DFT results

| Formula | Symmetry | Case | Method | Remark | Result |
|---|---|---|---|---|---|
| Cd2MgZnSn4O12 | R3 | - | r2SCAN | doubtful: it includes the strain energy of another functional's geometry | ΔH_mix relative to CdZnSn2O6 (R3) and CdMgSn2O6 (R3) 0.489 meV per atom |
| TiAs2 | Pnnm | (010) surface, 16.4 Å film | LDA | - | work function φ 4.85 eV |
| quartz (SiO2) | #154 | (0001) surface plane, 9.1 Å thick layer | PBEsol | - | mean nearest-neighbor separation 1.595 Å; geometric slab thickness excluding atomic radii 8.163 Å; separation of the closest pair of atoms 1.525 Å |
| (11-20) ordered NaCl0.5Br0.5 surface | #166 | 15.9 Å thick layer | LDA | - | mean nearest-neighbor separation 2.739 Å; geometric slab thickness excluding atomic radii 14.18 Å; separation of the closest pair of atoms 2.665 Å |
| Y3InN4 | #139 | - | HSE06 | - | calculated widest DOS gap near the Fermi level EF 1.841 eV; calculated highest occupied to lowest unoccupied eigenvalue gap 1.841 eV |
| (11-20) ordered Cd0.5Zn0.5S surface | #156 | 5.9 Å thick layer | PET-OMAD-S (machine-learned potential) | - | surface energy 0.40 J m⁻² |
| (001) orthorhombic NiGe surface | - | 5.7 Å thick layer | PBEsol | - | surface energy 1.61 J m⁻² |
| ordered Mo0.5W0.5Se2 | #12 | nanosheet, 1 monolayer | MACE-MPA-0+D3(BJ) (machine-learned potential) | - | cleavage energy 0.48 J m⁻² |
| Ba4ZrPb3O12 | #229 | - | SevenNet-0 (machine-learned potential) | - | polycrystalline transverse sound velocity 2.928 km/s; Debye temperature from elastic constants 382.2 K |
| SbSn2 | #3 | - | PBE | - | heat of formation 0.05 eV per atom |
| (010) SrSnS3 surface | #62 | 3.9 Å thick layer | PBEsol | - | EA 3.97 eV |
| Ge5Si3 | Cm | neutral Ge vacancy (site 1 of 5), 32-atom cell, Si-rich | r2SCAN | doubtful | formation energy 2.89 eV |
| (100) orthorhombic TaNi3 surface | - | 8.5 Å thick layer | PBE | - | surface energy 2.23 J m⁻² |
| SnPtS2SeTe | #6 | - | PBE+D3(BJ) | - | unit-cell parameter a 5.379 Å; cell length b 3.808 Å; c-axis lattice parameter 13.10 Å; density ρ 7.235 g/cc; mean nearest-neighbor separation 2.544 Å; cell angle beta (conventional cell) 90.28 degrees |
| Ti3Ta2Ru5 | #10 | - | MACE-MPA-0 (machine-learned potential) | - | bulk modulus 226 GPa |
| BiSbBr6 | #5 | nanosheet, 1 monolayer | HSE06+D3(BJ) | - | calculated lowest direct band-gap energy E_dir 3.394 eV |